- gaseous PbH3⁻, singlet, anion of: lead trihydride: ωB97X-D3(BJ) Pb partial atomic charge (Hirshfeld) -0.36 e, Hirshfeld charge on each H atom -0.21 e
- gaseous PbI2⁻, doublet, anion of: lead diiodide: ωB97X-D3(BJ) Pb partial atomic charge (Hirshfeld) -0.11 e, Hirshfeld charge on each I atom -0.45 e, Hirshfeld spin population on the Pb atom 0.87, integrated spin density on each I atom (Hirshfeld partitioning) 0.07
- gaseous PbO⁺, doublet, cation of: lead monoxide: ωB97X-D3(BJ) Pb partial atomic charge (Hirshfeld) 1.19 e, O partial atomic charge (Hirshfeld) -0.19 e, Hirshfeld spin population on the Pb atom 0.03, Hirshfeld spin population on the O atom 0.97